## Au2SrO4 [I4_1/a]
DFT (r2SCAN) results
Pugh ratio (K/G): 2.42
compressional wave velocity: 4.29 km/s
speed of sound (transverse waves): 2.21 km/s
v_m: 2.48 km/s
T_D: 306 K
minimum lattice thermal conductivity: 0.83 W/mK